Simulation summary

Task: estimate the r²SCAN result for Si₂₅.₁Al₁₄.₁O₃₉.₅N₂₁.₃ glass (remark: a learned potential made the glass).
Answer: zero-frequency dielectric constant 7.32

Q: What does r²SCAN give for Si₂₆.₇B₈O₆₅.₃ glass (remark: a learned potential made the glass)?
A: The zero-frequency dielectric constant is 3.70.

Task: estimate the r²SCAN result for Ti₁₇.₄Hf₈.₇La₈.₇O₆₅.₂ glass (remark: a learned potential made the glass).
Answer: zero-frequency dielectric constant 23.6

Task: estimate the r²SCAN result for amorphous Ge25Si20In11Se44 (remark: a learned potential made the glass).
Answer: zero-frequency dielectric constant 17.9

Task: estimate the r²SCAN result for amorphous Mg50Si50 oxynitride with 30% N (remark: a learned potential made the glass).
Answer: zero-frequency dielectric constant 8.45

Q: What does r²SCAN give for Si₂₄.₇Sr₈.₂K₆.₃O₆₀.₈ glass (remark: a learned potential made the glass)?
A: The zero-frequency dielectric constant is 6.96.

Q: What does r²SCAN give for Si₂₃.₉B₆.₈Al₂.₉Ca₂.₁O₆₄.₃ glass (remark: a learned potential made the glass)?
A: The zero-frequency dielectric constant is 4.53.

Task: estimate the r²SCAN result for silver-germanium-antimony-selenium glass (5 at.% Ag, 13 at.% Ge, 21 at.% Sb and 61 at.% Se) (remark: a learned potential made the glass).
Answer: zero-frequency dielectric constant 18.4

Task: estimate the r²SCAN result for amorphous Si54Na30B16 oxide (remark: a learned potential made the glass).
Answer: zero-frequency dielectric constant 5.19

Q: What does r²SCAN give for Hf₂₁.₂Al₈.₆Mg₇.₄O₆₂.₈ glass (remark: a learned potential made the glass)?
A: The zero-frequency dielectric constant is 15.2.

Task: estimate the r²SCAN result for Al₁₁.₉La₁₁.₅Si₉.₃Zr₄.₅O₆₂.₈ glass (remark: a learned potential made the glass).
Answer: zero-frequency dielectric constant 13.9

Task: estimate the r²SCAN result for amorphous Ge5Se95 (remark: a learned potential made the glass).
Answer: zero-frequency dielectric constant 8.29

Task: estimate the r²SCAN result for amorphous Si62Al38 oxynitride with 10% N (remark: a learned potential made the glass).
Answer: zero-frequency dielectric constant 6.00

Q: What does r²SCAN give for amorphous Si51Y25Al24 oxynitride with 46% N (remark: a learned potential made the glass)?
A: The zero-frequency dielectric constant is 11.1.

Q: What does r²SCAN give for germanium-antimony-selenium glass (24 at.% Ge, 20 at.% Sb and 56 at.% Se) (remark: a learned potential made the glass)?
A: The zero-frequency dielectric constant is 19.3.

Q: What does r²SCAN give for amorphous Sb44S39Te17 (remark: a learned potential made the glass)?
A: The zero-frequency dielectric constant is 33.5.